## AuCs5O2Te in P4/mmm, uniaxial [001] strain of +1.5%, laterally clamped
SCAN+rVV10 results
median optical transition energy: 5.982 eV

## LaSeH in P-6m2, in the LuSeH lattice
DFT-PBEsol results
median optical transition energy: 5.214 eV

## rhombohedral silver bismuth selenide in R-3m
MN12-L results
median optical transition energy: 2.669 eV

## Pb4CaS5 in I4/m
SCAN results
median optical transition energy: 3.549 eV

## akimotoite (MgSiO3) in R-3, +3% biaxial strain in the (11-20) plane
DFT (LDA) results
median optical transition energy: 12.48 eV

## SnAl2PbO6 in Amm2
TASK results
median optical transition energy: 8.880 eV

## YAgF4 in P4/mmm, in the AgSbF4 lattice
DFT-PBEsol results
median optical transition energy: 10.81 eV

## Al6TeSe2S3 in P3m1
rev-vdW-DF2 results
median optical transition energy: 4.985 eV
mh* (harmonic average over directions): 0.314 m₀

## Pb3WS4Se4 in R3m
SCAN results
median optical transition energy: 2.228 eV

## MgCdAgInS4 in Cm, +1.8% shear strain between [001] and [010]
DFT-PBEsol results
median optical transition energy: 5.161 eV
E_strain: 0.382 meV per atom
shear stress: 0.289 GPa

## rhombohedral double perovskite TaBiBa2O6, under an applied pressure of 4 GPa
EV93 results
median optical transition energy: 7.012 eV

## α-PbO2-type tin dioxide in Pbcn
DFT-r2SCAN results
median optical transition energy: 9.633 eV

## YLiO2 in P4/nmm
MGGAC results
median optical transition energy: 9.926 eV

## ZnCdCa2Se4 in Pmm2
DFT-r2SCAN results
median optical transition energy: 5.619 eV
energy per atom referenced to the I-42m atomic arrangement: 6.190 meV per atom

## Al3B3N3SbP2 in P31m
SCAN results
median optical transition energy: 5.866 eV

## ZrHfGe2O8 in P-42m
mBJ results
median optical transition energy: 9.953 eV

## H2Ca2O3 in P-3m1, uniaxial [11-20] strain of +1.6%, laterally clamped
HSE06+BSE results
median optical transition energy: 8.880 eV

## La3Cu3Sb4 in I-43d, at 6 GPa
DFT-r2SCAN results
median optical transition energy: 2.510 eV

## CuAu-ordered copper indium sulfide, uniaxial [110] strain of +1%, laterally clamped
DFT-r2SCAN results
median optical transition energy: 4.424 eV
E_strain: 0.486 meV per atom
axial stress under uniaxial loading (tensile positive): 0.959 GPa

## SnCaN2 in P4/nmm, in the CaZrN2 lattice
MGGAC results
median optical transition energy: 6.417 eV

## CuSrSeF in P4/nmm, +1.5% biaxial strain parallel to (001), zero out-of-plane strain
DFT-r2SCAN results
median optical transition energy: 5.956 eV
E_strain: 3.489 meV per atom
⟨σ∥⟩ (tension positive): 2.233 GPa

## NiPtTi2Si2 in R3m, +2.4% strain applied along the [11-20] axis
HSE12s results
remark: doubtful: the result may have an error that comes from the set-up or the analysis
median optical transition energy: 3.213 eV

## NaCsPo in P4/nmm
Hartree-Fock results
median optical transition energy: 10.36 eV

## Pb3O4 in Pbam
TPSS results
median optical transition energy: 5.218 eV

## hafnium germanate (HfGeO4) in C2/m
DFT-PBEsol results
median optical transition energy: 9.082 eV

## MoSr3O6 in C2/m
PBEsol+U results
median optical transition energy: 7.175 eV

## Kr in Fm-3m, at 4 GPa
DFT (LDA) results
median optical transition energy: 12.07 eV

## AlScLa2O6 in R-3
DFT-PBEsol results
median optical transition energy: 8.275 eV

## MgCu2SiTe3S in Pc
mBJ results
median optical transition energy: 4.773 eV

## PbGe3Te4 in Pm
r²SCAN-L results
remark: doubtful: the cells may differ in a second way, such as a distortion that only some of them made, so their differences needn't come from the stated change
median optical transition energy: 2.283 eV

## GaAl3O4 in C2, biaxially strained by +2% in the (001) plane
DFT-r2SCAN results
median optical transition energy: 7.176 eV
E_strain: 9.570 meV per atom
⟨σ∥⟩ (tension positive): 5.990 GPa

## Sc4P2SbAsO16 in Immm, -2.4% strain applied along the [010] axis
DFT-PBEsol results
median optical transition energy: 8.366 eV
E_strain: 7.269 meV per atom
axial stress under uniaxial loading (tensile positive): -9.251 GPa